Computed values

At the ωB97M-V//ωB97X-D3(BJ) level, loss of Cl⁻ from gaseous TiCl2(NH3)⁻ to give TiCl(NH3) (remark: not checked against measurements; a ground state's spin is unsure; spin-contaminated) shows a dissociation energy at 0 K of 2.11 eV. At the ωB97M-V//ωB97X-D3(BJ) level, the gas-phase dissociation La(SH)2⁻ → La(SH) + SH⁻ (remark: not checked against measurements; a ground state's spin is unsure; spin-contaminated) shows a dissociation energy at 0 K of 2.77 eV. According to ωB97M-V//ωB97X-D3(BJ), the gas-phase dissociation Co(SiCl3)(CO)4⁺ → Co(SiCl3)(CO)3⁺ + CO (remark: not checked against measurements; far from the other functionals; the double hybrid and the other functionals disagree) has a dissociation energy at 0 K of 0.76 eV. According to ωB97M-V//ωB97X-D3(BJ), the Si(O)H⁺ (rearranged) + Br dissociation channel of gas-phase Si(O)HBr⁺ (remark: not checked against measurements; the ion is at best metastable) has a dissociation energy at 0 K of -0.74 eV. According to ωB97M-V//ωB97X-D3(BJ), the gas-phase dissociation BH(NEtMe)⁺ → BH + NEtMe⁺ (rearranged) (remark: not checked against measurements) has a dissociation energy at 0 K of 3.65 eV. At the ωB97M-V//ωB97X-D3(BJ) level, the gas-phase dissociation V(O)Me2⁻ → V(O)Me + CH3⁻ (remark: not checked against measurements) shows a dissociation energy at 0 K of 4.06 eV. According to ωB97M-V//ωB97X-D3(BJ), formation of the GeCl2(OH)⁻ product ion from gas-phase GeCl2(OH)2⁻ by OH loss (remark: not checked against measurements) has a dissociation energy at 0 K of 2.01 eV. At the ωB97M-V//ωB97X-D3(BJ) level, GeOF⁺ → GeF⁺ + O (gas phase) (remark: not checked against measurements) shows a dissociation energy at 0 K of 1.01 eV. According to ωB97M-V//ωB97X-D3(BJ), WF2Cl2⁺ → WF2Cl⁺ + Cl (gas phase) (remark: not checked against measurements; a ground state's spin is unsure) has a dissociation energy at 0 K of 3.84 eV. At the ωB97M-V//ωB97X-D3(BJ) level, the gas-phase dissociation SnMe(NMe2)⁻ → Sn(NMe2) + CH3⁻ (remark: not checked against measurements) shows a dissociation energy at 0 K of 2.85 eV. At the ωB97M-V//ωB97X-D3(BJ) level, the gas-phase dissociation Rh(NH2)(OAc)2⁻ (rearranged) → Rh(OAc)2⁻ + NH2 (remark: not checked against measurements) shows a dissociation energy at 0 K of 2.29 eV. At the ωB97M-V//ωB97X-D3(BJ) level, the gas-phase dissociation Ta(NEt)I3⁺ → Ta(NEt)I2 + I⁺ (remark: not checked against measurements; includes a large, rough spin-orbit shift) shows a dissociation energy at 0 K of 4.74 eV.